Computed values

compound, space group, functional, calculated band gap [eV]
orthorhombic Cu2MgSiSe2S2, Pmn2_1, DD-r²SCANH with spin-orbit coupling, 2.73
Lu2O2(O2), C2/m, DD-r²SCANH with spin-orbit coupling, 7.05